With r2SCAN+rVV10 shifted to the HSE06 gap, we obtain for Cs2Bi2NpS6 [C2/m] a calculated absorption onset relative to the band gap of 0.26 eV, a threshold energy for direct absorption of 10 per micrometer of 3.51 eV, an α_dir(589 nm) of 0.00 per μm and a limiting efficiency of a 0.5-micrometre-thick solar cell based on the direct absorption spectrum of 8.1 %. With r²SCAN, we obtain for Hf3Pd12Cu [P4/mmm] an electronic DOS at the Fermi energy of 0.39 per eV per atom. With r2SCAN+rVV10, we obtain for Cs2ZnSiS4 [Fddd] an atomic volume of 29.4 A^3/atom. With r²SCAN, we obtain for Gd4Si2O7S3 [I4_1/amd] an average Gd Bader charge of 2.12 e, an average Si Bader charge of 3.31 e, an average O Bader charge of -1.60 e and an average S Bader charge of -1.31 e.